Computed values

Task: estimate the DFT (r2SCAN) result for B20 manganese monosilicide (species: O2).
Answer: negative of the reaction energy for O2 uptake 8.92 eV per molecule and O2 mass uptake (step 1) 15.4 %